DFT results

With HSE06, we obtain for W on Hf's site next to interstitial H in HfZrO4 [Pc] (net spin 1 μB at charge 0 and 2 μB at charge -1, in a metastable form at charge -1) (remark: such energies were too low in their lab check) a vertical absorption energy for exciting an electron from the defect at charge -1 to the conduction band of 2.85 eV.
Calculations on a Br-for-O substitution in cubic In2O3 (N↑ − N↓ equivalent to 1 μB at q = +2 and 0 μB at q = +1) with r²SCAN (remark: one charge would lose its carrier to a band; the host also self-traps holes; such energies were too low in their lab check) yield a vertical absorption energy for exciting a valence band electron to the defect at charge +2 of 0.72 eV.
With r²SCAN, we obtain for a Si-on-C antisite defect adjacent to a C vacancy in 4H-CSi (on a hexagonal C lattice site and a quasi-cubic C lattice site, respectively, total spin moment 0 μB in the 0 charge state and 1 μB in the -1 charge state) (remark: such energies were too low in their lab check) a vertical absorption energy for exciting an electron from the defect at charge -1 to the conduction band of 0.84 eV and a vertical optical emission energy, defect to valence band, charge -1 before capture of 1.77 eV.
With HSE06, we obtain for a Si-for-Hf substitution in o-HfO2 [Pca21] (N↑ − N↓ equivalent to 1 μB at q = -1 and 0 μB at q = -2) (remark: such energies were too low in their lab check) a vertical absorption energy for exciting an electron from the defect at charge -2 to the conduction band of 2.41 eV and a vertical optical emission energy, defect to valence band, charge -2 before capture of 3.68 eV.
Calculations on a P-for-O substitution in β-Ga2O3 [C2/m] (3-fold Ga-coordinated O site, mean distance 1.91 Å, total magnetic moment 0 μB for q = +1 and 1 μB for q = 0, metastable configuration for q = +1) with r²SCAN (remark: a lower electronic state was found; one charge is never the lowest (negative U); such energies were too low in their lab check) yield a vertical absorption energy for exciting an electron from the defect at charge 0 to the conduction band of 2.85 eV.
With r²SCAN, we obtain for an Au substitutional adjacent to a N substitutional in diamond cubic Si [Fd-3m] (N↑ − N↓ equivalent to 2 μB at q = 0 and 1 μB at q = -1) (remark: the spin is unsure; such energies were too low in their lab check) a vertical absorption energy for exciting an electron from the defect at charge -1 to the conduction band of 0.37 eV and a vertical optical emission energy, defect to valence band, charge -1 before capture of 0.40 eV.
Calculations on Tc on Zr's site in monoclinic ZrO2 [P21/c] (net spin 2 μB at charge -3 and 1 μB at charge -4, in a metastable form at charge -4) with r²SCAN (remark: one charge is never the lowest (negative U); the spin is unsure; one charge would lose its carrier to a band; such energies were too low in their lab check) yield a vertical absorption energy for exciting an electron from the defect at charge -4 to the conduction band of 0.95 eV.
With HISS, we obtain for a Li-for-Zn substitution adjacent to a N-for-O substitution in GaInO4Zn [P2/m] (cation-ordered structure, O site coordinated by 2 Ga + 2 Zn (mean distance 2.03 Å), total magnetic moment 1 μB for q = -1 and 0 μB for q = -2) (remark: the pair isn't bound at some charges; such values missed their lab check) a vertical absorption energy for exciting an electron from the defect at charge -2 to the conduction band of 2.23 eV and a vertical optical emission energy, defect to valence band, charge -2 before capture of 1.82 eV.
With DD-r2SCAN, we obtain for a F-for-O substitution in A-type La2O3 (6-fold La-coordinated O site, mean distance 2.73 Å, total magnetic moment 1 μB for q = 0 and 0 μB for q = -1, metastable configuration for q = -1) (remark: such values missed their lab check) a vertical absorption energy for exciting an electron from the defect at charge -1 to the conduction band of 1.17 eV.
Calculations on a Tc-for-Si substitution in beta-N4Si3 (spin-polarized, total moment 1 μB at charge state -2 and 0 μB at charge state -3, not the lowest-energy structure but a metastable one at charge state -3) with DD-r2SCAN (remark: one charge is never the lowest (negative U); a lower electronic state was found; such values missed their lab check) yield a vertical absorption energy for exciting an electron from the defect at charge -3 to the conduction band of 1.55 eV and a vertical optical emission energy, defect to valence band, charge -3 before capture of 5.40 eV.
With HISS, we obtain for a Cl-for-N substitution in wurtzite AlN (N↑ − N↓ equivalent to 0 μB at q = 0 and 1 μB at q = -1) (remark: such values missed their lab check) a vertical absorption energy for exciting an electron from the defect at charge -1 to the conduction band of 1.53 eV and a vertical optical emission energy, defect to valence band, charge -1 before capture of 5.09 eV.